Calculated properties

Zn2Al2Se5 [P-3m1] by rVV10 → hole mass (harmonic mean over directions) 0.595 m_e, shear modulus (Hill average) 20.05 GPa, Young's modulus (Hill average) 51.78 GPa, elastic constant C11 92.35 GPa, elastic constant C12 36.63 GPa
CaZr2SeO8 [Cmmm] by GGA-PBEsol → hole mass (harmonic mean over directions) 2.550 m_e, shear modulus (Hill average) 86.02 GPa, Young's modulus (Hill average) 222.9 GPa, Poisson's ratio (Hill average) 0.295, longitudinal speed of sound in a polycrystal 7.747 km/s
RbK4AuAs2 [R-3m] by MS1 (remark: doubtful) → hole mass (harmonic mean over directions) 0.987 m_e
Hg2Tl4ClF3 [C222] by r²SCAN → hole mass (harmonic mean over directions) 2.024 m_e, highest zone-centre vibration of the computed cell 233.5 cm⁻¹
Ca4BiTe2I [I4/mmm] by HLE16 → hole mass (harmonic mean over directions) 0.623 m_e
Sc2O2Se [P-3m1] by GGA-PBEsol → hole mass (harmonic mean over directions) 0.450 m_e, shear modulus (Hill average) 75.11 GPa, Young's modulus (Hill average) 190.7 GPa, elastic constant C11 225.0 GPa, elastic constant C12 96.42 GPa
lithium stannate [Cmmm] by r²SCAN (remark: doubtful) → hole mass (harmonic mean over directions) 1.336 m_e
CaZnTa2N2O4 [I-42m] by r²SCAN → hole mass (harmonic mean over directions) 0.412 m_e, highest zone-centre vibration of the computed cell 960.1 cm⁻¹
Na4AgF4Br [Cm] by r²SCAN (remark: doubtful) → hole mass (harmonic mean over directions) 2.393 m_e
BaGa2SeSTe2 [Ama2] by r²SCAN (remark: doubtful) → hole mass (harmonic mean over directions) 0.635 m_e
RbAlTe2 [I4/mcm] by GGA-PBEsol → hole mass (harmonic mean over directions) 0.656 m_e
Pd2P4S5O7 [P1] by r²SCAN → hole mass (harmonic mean over directions) 2.732 m_e, highest zone-centre vibration of the computed cell 1186 cm⁻¹